First-principles data

formula, case, theory, remark, energy relative to the bulk rutile (P42/mnm) phase and free HF at 0 K [meV per cation], energy of the crystal that it was cut from relative to the bulk rutile (P42/mnm) phase [meV per cation]
4-cation-layer unsupported (101) slab of anatase TiO2 (space group I41/amd), "2×1 cell, with 2 HF taken up on each face per 39 Å² cell", one-shot HSE06 on r2SCAN+rVV10 orbitals and geometries, not checked against measurements; these methods wrongly put other TiO2 phases below rutile, -219.6, -90.5